Simulation summary

compound	case	functional	remark	result
bare tetragonal SrTiO3(001), TiO2-ended	ordered monolayer of the amine C12H27N (R-NH2 → RNH2*, R = dodecyl), packing density 3.3 molecules/nm², 1 per supercell	BEEF-vdW on rev-vdW-DF2 geometries	this kind of calculation missed its lab check; such changes were mostly too negative	work function shift ΔΦ on coating (vacuum-level step, excluding band bending) -2.25 eV
rutile GeO2, clean (110) surface	ordered monolayer of the thiol C8H18S (R-SH → RS* + H*, R = octyl, H* on a surface anion), packing density 2.8 molecules/nm², 1 per supercell	BEEF-vdW on rev-vdW-DF2 geometries	this kind of calculation missed its lab check; sensitive to the slab's thickness; such changes were mostly too negative	work function shift ΔΦ on coating (vacuum-level step, excluding band bending) -1.73 eV
bare (111)-oriented nickel surface	ordered monolayer of the phosphonic acid C18H39O3P (R-PO(OH)2 → RPO3H* + ½ H2, R = octadecyl), packing density 3.85 molecules/nm², 1 per supercell	rev-vdW-DF2	this kind of calculation missed its lab check; such changes were mostly too negative	ΔWF upon coating -1.16 eV
rutile TiO2, clean (110) surface	ordered monolayer of the carboxylic acid C9H18O2 (R-COOH → RCOO* + H*, R = octyl, H* on a surface anion), packing density 3.49 molecules/nm², 2 per supercell	rev-vdW-DF2	this kind of calculation missed its lab check; sensitive to the slab's thickness; such changes were mostly too negative	work function shift ΔΦ on coating (vacuum-level step, excluding band bending) -1.36 eV
bare (111)-oriented iridium surface	ordered monolayer of the sulfonic acid C6H6O3S (R-SO3H → RSO3* + ½ H2, R = phenyl), packing density 4.49 molecules/nm², 2 per supercell	BEEF-vdW on rev-vdW-DF2 geometries	this kind of calculation missed its lab check; such changes were mostly too negative	ΔWF upon coating -3.17 eV
pristine (110) face of RuAl	ordered monolayer of the thiol C7H8S (R-SH → RS* + ½ H2, R = benzyl), packing density 3.99 molecules/nm², 2 per supercell	r2SCAN+rVV10 on rev-vdW-DF2 geometries	this kind of calculation missed its lab check; r2SCAN+rVV10's magnetism here may be an artefact; such changes were mostly too negative	ΔWF upon coating -1.11 eV
bare La2O3(0001) in its hexagonal polymorph	ordered monolayer of the sulfonic acid C8H18O3S (R-SO3H → RSO3* + H*, R = octyl, H* on a surface anion), packing density 4.99 molecules/nm², 2 per supercell	BEEF-vdW on rev-vdW-DF2 geometries	this kind of calculation missed its lab check; such changes were mostly too negative; includes a rearrangement of the surface	work function shift ΔΦ on coating (vacuum-level step, excluding band bending) -1.45 eV
bare m-ZrO2(-111) surface	ordered monolayer of the carboxylic acid C7HF5O2 (R-COOH → RCOO* + H*, R = pentafluorophenyl, H* on a surface anion), packing density 2.25 molecules/nm², 1 per supercell	BEEF-vdW on rev-vdW-DF2 geometries	this kind of calculation missed its lab check; such changes were mostly too negative	work function shift ΔΦ on coating (vacuum-level step, excluding band bending) -0.29 eV